Simulation summary

compound, method, remark, result
TbAsO₄ (100) deposited on As₂Te₃ (001), r²SCAN+rVV10 with HSE06 band edges, 4f levels left out, valence offset (film less substrate) -4.06 eV; conduction offset (film less substrate) 1.28 eV
Cc Ga2Se3(010) on F-43m ZnSe(110), r²SCAN+rVV10 with HSE06 band edges, -, valence offset (film less substrate) -0.08 eV; conduction offset (film less substrate) -0.36 eV
Fm-3m MgO(100) on P-43m Cu3NbSe4(100), r²SCAN+rVV10 with HSE06 band edges, -, valence offset (film less substrate) -1.24 eV; conduction offset (film less substrate) 3.31 eV
CuGaTe₂ (110) deposited on Ba₂OTe (001), r²SCAN+rVV10 with HSE06 band edges, -, valence offset (film less substrate) 0.44 eV; conduction offset (film less substrate) -0.78 eV
"AlAs (100) deposited on Ga₂AsP (001) [zincblende (100)], coincidence cell 4", HSE06, not checked against measurements, valence offset (film less substrate) -0.32 eV; conduction offset (film less substrate) -0.11 eV
Fd-3m Si(100) on R-3m CdCN2(01-12), r²SCAN+rVV10 with HSE06 band edges, -, valence offset (film less substrate) 1.89 eV; conduction offset (film less substrate) -0.60 eV
"AgInS₂ (101) deposited on MgGeAs₂ (101), coincidence cell 2", HSE06, this method missed its lab check, valence offset (film less substrate) -0.44 eV; conduction offset (film less substrate) -0.51 eV
HoNiSb (110) deposited on PrScO₃ (100), r²SCAN+rVV10 with HSE06 band edges, 4f levels left out, valence offset (film less substrate) 3.53 eV; conduction offset (film less substrate) -2.12 eV
cubic ZnS (100) deposited on Ca₄Sb₂O (001), r²SCAN+rVV10 with HSE06 band edges, -, valence offset (film less substrate) -1.88 eV; conduction offset (film less substrate) 0.16 eV
La₂SiO₅ (010) deposited on RbSmS₂ (101̄4), r²SCAN+rVV10 with HSE06 band edges, 4f levels left out, valence offset (film less substrate) -2.09 eV; conduction offset (film less substrate) 1.06 eV
InSe (0001) (P6̄m2) deposited on Au₂O₃ (010), r²SCAN+rVV10 with HSE06 band edges, -, valence offset (film less substrate) 0.34 eV; conduction offset (film less substrate) -1.06 eV
monoclinic Ga₂O₃ (100) deposited on MgSe (100), r²SCAN+rVV10 with HSE06 band edges, -, valence offset (film less substrate) -2.62 eV; conduction offset (film less substrate) -0.99 eV
I-42d ZnGeP2(110) on I-42d CuAlSe2(110), r²SCAN+rVV10 with HSE06 band edges, not checked against measurements, valence offset (film less substrate) 0.33 eV; conduction offset (film less substrate) -0.12 eV
Sb₂S₃ (100) deposited on MgF₂ (100), r²SCAN+rVV10 with HSE06 band edges, -, valence offset (film less substrate) 5.14 eV; conduction offset (film less substrate) -2.71 eV
Pnma Bi2S3(100) on Pnma PrScO3(100), r²SCAN+rVV10 with HSE06 band edges, 4f levels left out, valence offset (film less substrate) 1.42 eV
AlNbO₄ (201̄) deposited on Te (101̄0), r²SCAN+rVV10 with HSE06 band edges, -, valence offset (film less substrate) -1.85 eV; conduction offset (film less substrate) 2.86 eV